Crystal & Symmetry & Method & Result \\
\hline
La$_2$FeCoSi$_2$ & P$\bar{4}$m2 & r²SCAN & electrons per atom (filled shells, Co 3d) 7.9; band centre from the Fermi level (filled shells, Co 3d) -2.10 eV; electrons per atom (filled shells, Si 3p) 3.0; band centre from the Fermi level (filled shells, Si 3p) -2.87 eV \\
LaMn$_4$P$_{12}$ & Im$\bar{3}$ & r²SCAN & electrons per atom (filled shells, P 3p) 3.4; band centre from the Fermi level (filled shells, P 3p) -4.38 eV \\
V(CO$_3$)$_2$ & I$\bar{4}$2d & r²SCAN+U & electrons per atom (filled shells, V 3d) 2.9; band centre from the valence band top (filled shells, V 3d) -3.45 eV; electrons per atom (filled shells, C 2p) 1.4; band centre from the valence band top (filled shells, C 2p) -6.66 eV; electrons per atom (filled shells, O 2p) 4.7; band centre from the valence band top (filled shells, O 2p) -3.95 eV \\
C$_{16}$H$_{14}$FeN$_2$O$_4$S & P$\bar{1}$ & r²SCAN+rVV10 & electrons per atom (filled shells, C 2p) 2.6; band centre from the valence band top (filled shells, C 2p) -5.71 eV; electrons per atom (filled shells, O 2p) 4.5; band centre from the valence band top (filled shells, O 2p) -5.60 eV; electrons per atom (filled shells, S 3p) 4.4; band centre from the valence band top (filled shells, S 3p) -2.20 eV \\
La2Zr2O5Se2 & I4/mmm & r²SCAN & electrons per atom (filled shells, O 2p) 4.9; band centre from the valence band top (filled shells, O 2p) -3.83 eV; electrons per atom (filled shells, Se 4p) 4.6; band centre from the valence band top (filled shells, Se 4p) -1.48 eV \\
Pb$_6$LaO$_7$Br & Cmcm & r²SCAN+rVV10 & electrons per atom (filled shells, La 4f) 0.2; band centre from the valence band top (filled shells, La 4f) -1.78 eV; electrons per atom (filled shells, O 2p) 4.9; band centre from the valence band top (filled shells, O 2p) -2.30 eV; electrons per atom (filled shells, Br 4p) 5.5; band centre from the valence band top (filled shells, Br 4p) -1.85 eV \\
Sc2ZrIr & Cmcm & r²SCAN & electrons per atom (filled shells, Sc 3d) 1.8; band centre from the Fermi level (filled shells, Sc 3d) -1.75 eV; electrons per atom (filled shells, Zr 4d) 3.1; band centre from the Fermi level (filled shells, Zr 4d) -1.72 eV; electrons per atom (filled shells, Ir 5d) 8.1; band centre from the Fermi level (filled shells, Ir 5d) -3.22 eV \\
CaLa3Cu4 & P4/mmm & r²SCAN & electrons per atom (filled shells, La 5d) 2.5; band centre from the Fermi level (filled shells, La 5d) -1.87 eV; electrons per atom (filled shells, La 4f) 0.2; band centre from the Fermi level (filled shells, La 4f) -1.50 eV; electrons per atom (filled shells, Cu 3d) 9.7; band centre from the Fermi level (filled shells, Cu 3d) -2.99 eV \\
Na6P4O10·4H2O & P-1 & r²SCAN & electrons per atom (filled shells, H 1s) 0.4; band centre from the valence band top (filled shells, H 1s) -7.89 eV; electrons per atom (filled shells, P 3p) 1.8; band centre from the valence band top (filled shells, P 3p) -5.66 eV; electrons per atom (filled shells, O 2p) 5.1; band centre from the valence band top (filled shells, O 2p) -3.72 eV \\
pyrite-type RhS$_2$ & - & r²SCAN & electrons per atom (filled shells, Rh 4d) 8.0; band centre from the Fermi level (filled shells, Rh 4d) -3.61 eV; electrons per atom (filled shells, S 3p) 4.1; band centre from the Fermi level (filled shells, S 3p) -5.90 eV \\
NaYGe$_2$Br$_8$ & P$\bar{1}$ & r²SCAN+rVV10 & electrons per atom (filled shells, Y 4d) 1.7; electrons per atom (filled shells, Ge 4s) 1.9; band centre from the valence band top (filled shells, Ge 4s) -5.96 eV; electrons per atom (filled shells, Ge 4p) 1.6; electrons per atom (filled shells, Br 4p) 5.4; band centre from the valence band top (filled shells, Br 4p) -2.01 eV \\
C3H9Cl3N2Si & P21/c & r²SCAN+rVV10 & electrons per atom (filled shells, C 2p) 3.2; band centre from the valence band top (filled shells, C 2p) -5.02 eV; electrons per atom (filled shells, Cl 3p) 5.4; band centre from the valence band top (filled shells, Cl 3p) -3.38 eV \\
Tl$_2$TeBr$_6$ & P4/mnc & r²SCAN+rVV10 & electrons per atom (filled shells, Br 4p) 5.3; band centre from the valence band top (filled shells, Br 4p) -1.80 eV \\
La$_2$Pd$_{12}$Si$_7$ & P$\bar{3}$ & r²SCAN & electrons per atom (filled shells, Si 3p) 2.8; band centre from the Fermi level (filled shells, Si 3p) -3.96 eV \\
hexagonal Tb$_2$O$_3$ & - & r²SCAN & electrons per atom (filled shells, Tb 5d) 1.2; band centre from the valence band top (filled shells, Tb 5d) -2.35 eV; electrons per atom (filled shells, O 2p) 4.9; band centre from the valence band top (filled shells, O 2p) -1.67 eV \\
Ti$_5$Sn$_2$N$_3$ & R$\bar{3}$m & r²SCAN & electrons per atom (filled shells, N 2p) 4.2; band centre from the Fermi level (filled shells, N 2p) -5.63 eV \\